First-principles data

Rh4AuZn5 in P4/mmm by DFT (r2SCAN) → permittivity at 633 nm (ε1) -4.0, permittivity at 633 nm (ε2) 18
LaCu in Cmcm by DFT (r2SCAN) → permittivity at 633 nm (ε1) -9.2, permittivity at 633 nm (ε2) 15
hexagonal Ta$_2$BAs in P6$_3$/mmc by DFT (r2SCAN) → permittivity at 633 nm (ε1) 2.4, permittivity at 633 nm (ε2) 19
WMo2Fe in Cmmm by DFT (r2SCAN) → permittivity at 633 nm (ε1) -2.1, permittivity at 633 nm (ε2) 29
rhombohedral Y$_8$RhGe$_3$Te$_4$ in R-3m by r²SCAN+rVV10 → permittivity at 633 nm (ε1) 6.6, permittivity at 633 nm (ε2) 12
Ca7Pd2Au2 in Imm2 by DFT (r2SCAN) → permittivity at 633 nm (ε1) -11, permittivity at 633 nm (ε2) 9.1
orthorhombic Pd$_3$PtZn$_4$ in Pmmm by DFT (r2SCAN) → permittivity at 633 nm (ε1) -6.2, permittivity at 633 nm (ε2) 10
rhombohedral BaSr$_2$Au$_9$ in R-3m by DFT (r2SCAN) → permittivity at 633 nm (ε1) -11, permittivity at 633 nm (ε2) 9.5
Nb4ZnB in P4/mcc by DFT (r2SCAN) → permittivity at 633 nm (ε1) 0.48, permittivity at 633 nm (ε2) 28
hexagonal Co$_5$Ni in P-62m by DFT (r2SCAN) → permittivity at 633 nm (ε1) -8.2, permittivity at 633 nm (ε2) 37
tetragonal YVMnSi$_2$ in I-4m2 by DFT (r2SCAN) → permittivity at 633 nm (ε1) 8.2, permittivity at 633 nm (ε2) 22
La3RuAg2 in P2/m by DFT (r2SCAN) → permittivity at 633 nm (ε1) 1.0, permittivity at 633 nm (ε2) 22